With r2SCAN, we obtain for monoclinic vanadium oxyphosphate (VPO₅) in C2/c a smallest separation between any vanadium atom and another atom of 1.799 angstrom.